First-principles data

Within DFT-r2SCAN, Sn₄Gd₅ (Pnma) is found to have a 5d orbital population per Gd atom (occupied states) of 2.1, a Gd 5d-band center vs. E_F (occupied states) of -1.78 eV, a 4f orbital population per Gd atom (occupied states) of 7.0, a Gd 4f-band center vs. E_F (occupied states) of -5.59 eV, a 5s orbital population per Sn atom (occupied states) of 1.3 and a Sn 5s-band center vs. E_F (occupied states) of -7.34 eV. Within DFT-r2SCAN, Al₃MgY₅ (P6₃/mcm) is found to have a principal EFG component V_zz at the Mg site of -0.61 ×10²¹ V/m², an asymmetry parameter of the electric field gradient at Mg of 0.00, a magnitude of the Mg quadrupole coupling constant of 2.94 MHz, a highest Mg NQR frequency of 0.881 MHz, a principal EFG component V_zz at the Al site of -1.21 ×10²¹ V/m² and an asymmetry parameter of the electric field gradient at Al of 0.37. Sr2Au2In (C2/c) was studied in DFT-r2SCAN, where its elastic stiffness constant C44 equals 18.7 GPa, its elastic stiffness constant C55 equals 22.6 GPa, its elastic stiffness constant C66 equals 16.8 GPa, its elastic stiffness constant C15 equals -7.0 GPa, its elastic stiffness constant C25 equals -0.1 GPa and its elastic stiffness constant C35 equals -1.4 GPa. AgRh₂Sr₅ (I4/mcm) was studied in DFT-r2SCAN, where its 4d orbital population per Rh atom (occupied states) equals 9.0, its Rh 4d-band center vs. E_F (occupied states) equals -1.58 eV, its 4d orbital population per Ag atom (occupied states) equals 9.9 and its Ag 4d-band center vs. E_F (occupied states) equals -4.89 eV. NiSrH₄ (Cmcm) was studied in DFT-r2SCAN, where its net magnetization equals 0.00 μ_B/atom. Within r²SCAN+rVV10, In₂Tl₃KCl₆ (C2/m) is found to have an energy above the convex hull of 67 meV atom⁻¹, an atomization energy per atom of 3.04 eV per atom, a density of 4.79 g cm⁻³ and an E_form (SOC) of -1.228 eV per atom. Within DFT-r2SCAN, UPdNaSe₃ (Cmcm) is found to have a spacing between the uppermost valence band and the next one of like spin of 0.00 eV. NH₄NaMnP₂O₇·3H₂O (Cc) was studied in r²SCAN+U, where its energy above the convex hull equals 0.0 meV atom⁻¹ and its density equals 2.43 g cm⁻³.